First-principles data

crystal, space group, system, functional, remark, result, experiment
BaAgSeF, P4/nmm, uniaxial [100] strain of +2%, HSE, -, volume 22.8 Å³ per atom, -
WO₃, Pm3̄m, "biaxial ε∥ = +2.4%, (111) plane", PBEsol+SOC, without LO-TO splitting, highest zone-center phonon 568 cm⁻¹, -
LaTaN₂O, Pmc2₁, -, r²SCAN, without LO-TO splitting, highest zone-center phonon 925 cm⁻¹, -
Nb₃Co₂In₃, P6̄2m, -, PBEsol+SOC, -, magnetic moment 0.24 μB per atom, -
SrCaNCl, R3m, -, evGW@r2SCAN, -, calculated smallest direct gap 3.967 eV, -
Cd₂Zn₅S₅Te₂, R3m, -, Stillinger-Weber (force field), without LO-TO splitting, highest zone-center phonon 443 cm⁻¹, -
BiSbIn2S6, Pm, -, r²SCAN, -, static dielectric constant 47.0, -
delafossite LaCuO₂, -, -, HSE06+BSE, doubtful, binding energy of the lowest direct exciton 0.698 eV; energy of the lowest bright exciton 3.226 eV; refractive index at 589 nm with excitons 2.300, -
CsK₂RbAu₂P₂, Pm, "biaxial ε∥ = -1%, (001) plane", GGA-PBEsol, without LO-TO splitting, highest zone-center phonon 314 cm⁻¹, -
GaAlN2, R-3m, -, HSE, -, calculated smallest direct gap 3.976 eV, -
Cu₂GaAlTe₄, I4̄, -, PET-OMAD-S+D3(BJ) (machine-learned potential), -, bulk modulus 60 GPa, -
LuInV₂O₈, I4̄m2, -, MS0, -, volume 12.6 Å³ per atom, -
Rb2Na2MgZn3As4, Fmm2, at 4.5 GPa, r2SCAN+D3(BJ), -, calculated smallest direct gap 1.111 eV, -
Rb3P, P63/mmc, -, r²SCAN, -, volume 40.6 Å³ per atom, -
CoPt8, I4/mmm, +1.5% biaxial strain in the (001) plane, r²SCAN, -, volume 15.1 Å³ per atom, -
ZrTi3C4, Pmmm, -, GGA-PBEsol, -, phonon-limited resistivity at 300 K 17.1 μΩ cm, -
Ga₅Sb₂As₃, I4̄m2, -, B1WC, -, calculated band gap 0.74 eV, "GaAs0.6Sb0.4 (alloy, F-43m): band gap = 0.95 eV (298 K, E0 transition; flash-evaporated films and bulk samples, optical measurement)"
YNi₃Mn₂, P6/mmm, -, r²SCAN, -, density 6.999 g/cm³; mean distance to the nearest neighbour 2.533 Å; lattice constant a 5.138 Å; lattice constant c 3.891 Å; mean distance from the Mn site to its 6 nearest neighbours 2.446 Å, -
Nb4Ni4Si3Ge, I4mm, -, r²SCAN, -, density of states within about 0.4 eV of the Fermi level 0.674 states/eV per atom; highest zone-centre vibration of the computed cell 403.9 cm⁻¹; energy of mixing from NbNiSi and NbNiGe in the P4/nmm structure 1.477 meV/atom, -
CuO, P42/mmc, -, r²SCAN, -, lowest optical phonon at the zone centre (negative if imaginary) 177.2 cm⁻¹, -
AuAlSe₂, P2/c, -, r²SCAN, -, electron effective mass 0.23 electron masses, -
Na₃LiB₂F₁₀, C2/m, -, r2SCAN+D3(BJ), doubtful: it includes the strain energy of another functional's geometry, formation energy -3.11 eV per atom, -
AlAsO4, F-43m, -, PET-MAD-S 1.6 (machine-learned potential), -, lowest optical phonon at the zone centre (negative if imaginary) -123.7 cm⁻¹, -
TaTiNb₄Si₄, P4/m, "biaxial ε∥ = +1%, (001) plane", GGA-PBEsol, -, volume 15.6 Å³ per atom, -
TiMo2, Cmmm, -, HSE, doubtful: it includes the strain energy of another functional's geometry, formation energy -0.03 eV per atom, -
Ge5SiN8, F-43m, -, PET-OMat-S (machine-learned potential), -, Vickers hardness (empirical estimate) 25.92 GPa; longitudinal speed of sound in a polycrystal 8.639 km/s; transverse speed of sound in a polycrystal 5.341 km/s; elastic Debye temperature 816.2 K, -
Ni₂AlGe, P4/mmm, -, AM05, doubtful: it includes the strain energy of another functional's geometry, energy of mixing from NiAl and NiGe in the Pm-3m structure -19.29 meV/atom, -
Tl₂HgSiSe₄, I4̄2m, -, GGA-PBEsol, -, volume 26.2 Å³ per atom, -
ZnAg₃, Pmmm, lattice parameters set to MgAg₃ values, HISS, -, density of states within about 0.2 eV of the Fermi level 0.243 states/eV per atom; mean Fermi velocity 12.83 10⁵ m/s, -
Na₃LiSn₂O₆, P1, -, LDA, -, hole mass (harmonic mean over directions) 2.292 m_e, -
Y₂NiAg, Amm2, -, r2SCAN-L, -, volume 22.4 Å³ per atom, -
NaGaAs, C2/m, +3.38% shear deformation between [001] and [010], r²SCAN, -, energy relative to the unstrained cell 1.122 meV/atom; shear stress 0.457 GPa, -